Calculated properties

According to r2SCAN meta-GGA, F impurity at the Σ5 (310)[001] symmetric tilt grain boundary in face-centered cubic Cu (substituting for Cu 0.9 Å from the boundary plane, one solute atom per 0.81 nm²) (remark: this method missed its lab check) has a solute binding energy relative to a substitutional site in bulk Cu, negative if bound of -1.10 eV.